formula, symmetry, case, method, result
Ga2Al2N3Sb, "Pm, no. 6", "biaxial ε_∥ = -1.5%, (001) plane", GGA-PBEsol, calculated E_g 0.00 eV
TaRuIrCo, "Pmmm, no. 47", -, r²SCAN, average DOS within approximately ±0.2 eV of the Fermi level 0.774 states/eV per atom; ⟨v_F⟩ 4.106 10⁵ m/s